Computed values

tetragonal Ca5Pd4Ag (P4/mmm, no. 123)
functional: HSE12s
density of states within about 0.2 eV of the Fermi level: 0.295 states/eV per atom